Computed values

amorphous Al2O3 with 7.2×10¹⁴ OH/cm², pivalic acid adsorbed, 1.11 nm² cell by r²SCAN+rVV10 (remark: includes a surface proton's move; one patch of a glass that a learned potential made; the slab has a lower form) => minimum interatomic distance between O of the adsorbed molecule and Al of the substrate surface 1.88 angstrom, minimum interatomic distance between H of the adsorbed molecule and O of the substrate surface 1.40 angstrom, maximum adsorption-induced O–H bond stretching in the molecule 12 %, total Bader charge of the adsorbed molecule -0.08 e